PET-MAD-S 1.6 (machine-learned potential) run on BaZnAsF (space group P4/nmm) finished: average volume per atom = 21 Å³ per atom
PET-MAD-S 1.6 (machine-learned potential) run on As2AuSrZn (space group I-4m2) finished: heat of formation = -0.6 eV atom⁻¹